Task: estimate the r²SCAN+D3(BJ) result for NaMg2InSe2S2 [Fmm2] (remark: doubtful: it includes the strain energy of another functional's geometry).
Answer: ΔE_mix vs. I-42m NaMg2InSe4 and I-42m NaMg2InS4 3.394 meV atom⁻¹